formula & space group & case & method & remark & result \\
\hline
SF$_{6}$ on fluorinated monoclinic HfO$_{2}$($\bar{1}$11) with 18.3 F/nm² & - & not dissociated, surface concentration 0.76E14 cm-2 & rev-vdW-DF2//r²SCAN+rVV10 & not checked against measurements; the surface is metastable, as it has a lower form & E$_{slab}$+ads − E$_{slab}$ − E$_{ads}$,free -0.20 eV \\
amorphous GaZnO_x (Ga/Zn = 1/1) & - & O atom (bonded to 2 Ga and 1 Zn at 1.83 to 2.00 Å) (the higher in coupling of 2 such), quenched structure 1, no defects & HSE06 on r²SCAN geometries & such values missed their lab check; a learned potential made the glass & ¹⁷O quadrupole coupling constant (C_Q) 6.03 MHz \\
diamond cubic Si & Fd-3m & interstitial vanadium (V, which isn't a vacancy), charge +1, spin 2, about D2d symmetry, nucleus: Si with 4 Si at 2.35 to 2.42 Å and 1 V at 2.75 Å, 2.75 Å from the atom with the most spin, mean of 2 alike & HSE & the ground state is unsure; the isotropic part lacks core polarization & ²⁹Si principal hyperfine coupling constant (smallest in magnitude) -2.59 MHz; middle principal silicon-29 HFC value by magnitude 3.56 MHz; largest-magnitude principal component of A(²⁹Si) 3.67 MHz \\
the reaction W((CH3)3CN)2(N(CH3)2)2* + O* → W(CH3C(CH2)(CH3)N)((CH3)3CN)(N(CH3)2)2* + OH* on W(110) & - & - & RPBE//rev-vdW-DF2 & - & activation energy E$_{a}$ (reference: reactants adsorbed separately) 1.65 eV \\
bare Pt(111) & - & reaction Mo(PhEt)2 → C16H19Mo* + H* (by C-H scission; Mo(PhEt)2 = bis(ethylbenzene)molybdenum), 1.07 nm² cell & rev-vdW-DF2//r²SCAN+rVV10 & r2SCAN+rVV10 missed its lab check on barriers; crowded by its periodic images; the adsorbed molecule has a nearly broken bond & E$_{a}$ from the adsorbed state 1.07 eV \\
W single atom on pristine 1H-phase WS$_{2}$ monolayer, free-standing & - & relaxed adsorbed position, 81 atoms per periodic cell of the sheet & HSE06+rVV10 on r²SCAN+rVV10 geometries & - & absolute HOMO level on the vacuum scale, atom side -4.87 eV; lowest unoccupied eigenvalue aligned to the electrostatic vacuum potential on the atom's side -3.95 eV \\
a-InGaZnO$_{4}$ (cooling rate 3 K/ps) & - & Zn atom (bonded to 5 O; to 4 O without the defect; 2.61 Å from the defect) at interstitial H (charge -1; as a hydroxyl; nearest metals Ga at 2.4 Å, Zn at 2.5 Å, Zn at 2.6 Å, In at 2.7 Å and In at 2.8 Å) & LAK on r²SCAN geometries & such values missed their lab check; a learned potential made the glass; metals trap two of the electrons, and in HSE06 such forms are almost never as stable as charge +1; includes a lasting rearrangement of the glass & ⁶⁷Zn quadrupole coupling C_Q (eQV_zz/h) 23.9 MHz \\
rhodium metal & Fm$\bar{3}$m & $\mathrm{Si_{Rh}}$ center & r²SCAN & not checked against measurements & dissolution energy of Si, referenced to bulk Si -1.44 eV \\
gallium nitride & - & $\mathrm{As_{N}}$ center, q = +1, 1 unpaired spin, defect density 1e20 cm⁻³, without phonon-carrier scattering & PBEsol (partly with r²SCAN force constants) + T-matrix and Boltzmann transport & the same calculation in r2SCAN missed its lab check on dopants that give free carriers; leaves out scattering by the defect's spin or reorientation; rough, as its electronic state depends on the k-points; sensitive to a small gap between the defect's levels & mean rate of pure mass-difference scattering of phonons by defects at 1 THz 0.038 ns⁻¹; mean rate of pure mass-difference scattering of phonons by defects at 1.5 THz 0.21 ns⁻¹; mean rate of pure mass-difference scattering of phonons by defects at 2 THz 0.72 ns⁻¹; mean rate of pure mass-difference scattering of phonons by defects at 3 THz 5.4 ns⁻¹; mean rate of pure mass-difference scattering of phonons by defects at 4 THz 27 ns⁻¹; mean rate of pure mass-difference scattering of phonons by defects at 6 THz 11 ns⁻¹ \\
amorphous In$_{2}$O$_{3}$ & - & In atom (neighbours O at 2.12, 2.14, 2.15, 2.18 and 2.18 Å; nearest metal In at 3.18 Å; 2.69 Å from the defect) at interstitial H (charge +1; as a hydroxyl; nearest metals In at 2.7 Å, In at 2.7 Å, In at 2.8 Å, In at 3.1 Å and In at 3.3 Å) & LAK on r²SCAN geometries & such values missed their lab check, which had only other elements; a learned potential made the glass; includes a lasting rearrangement of the glass & C_Q (e²qQ/h) of ¹¹⁵In 192 MHz; quadrupolar asymmetry 0.31 \\
MeNH2 adsorbed on bare TiN(100) & - & not dissociated, surface concentration 0.86E14 cm-2 & rev-vdW-DF2 & the same calculation in r2SCAN+rVV10 missed its lab check; the program warned about an electronic state & E$_{slab}$+ads − E$_{slab}$ − E$_{ads}$,free -1.02 eV \\
gadolinium-doped GaN, rocksalt phase, doping level 4.17% of cation sites & - & relaxed lattice parameters and positions (zero stress), one Ga$_{46}$Gd$_{2}$N$_{48}$ SQS, no configurational averaging & GGA-PBEsol & not checked against measurements & cell parameter a 4.263 Å \\
W on Ga's site near the interface of amorphous Al2O3 on amorphous InGaZnO4 & - & 0.5 Å into the amorphous InGaZnO4 from interface 1 & HSE & one site in one model; one charge is only metastable; includes a wider rearrangement of the stack; this method missed its lab check & E(+3/+2) − E$_{V}$, with E$_{V}$ of amorphous InGaZnO$_{4}$ 3.72 eV \\
indium nitride & - & $\mathrm{P_{N}}$ center & DD-RSH-CAM & - & shortest P–In bond length, q = 0 2.42 Å; off-center displacement of P (charge state 0) 0.04 Å \\
adatom of W on free-standing monolayer WS2 (2H) under 2% biaxial compression & - & - & rev-vdW-DF2 & the same atoms are lower as another defect; such values missed their lab check & (+1/0) defect level above the top of the valence band 0.59 eV; (+1/0) defect level below the bottom of the conduction band 1.29 eV; defect level ε(+1/0) with respect to the vacuum level -5.26 eV; (0/−1) defect level above the top of the valence band 1.63 eV; (0/−1) defect level below the bottom of the conduction band 0.24 eV; defect level ε(0/-1) with respect to the vacuum level -4.21 eV \\
ordered Hf$_{0.5}$Zr$_{0.5}$O$_{2}$ & Pc & $\mathrm{V_{O}}$ center, alloy with ordered site occupancies, energetically preferred defect structure taken separately for each charge & r²SCAN & not checked against measurements & relaxation volume in charge state 0 -2.0 Å³; formation energy sensitivity to equibiaxial tensile strain in the (001) plane for the defect with charge 0, ∂E$_{form}$/∂ε 9 meV/%; strain coefficient of the formation energy for uniaxial stress along [100], tension positive, charge state q = 0 10 meV/% \\